Computed values

When an ultrathin sheet of HfSbSe₄ in No. 12 (2-layer) is calculated with optB88-vdW, the energy of cleavage is 0.4 J m-2.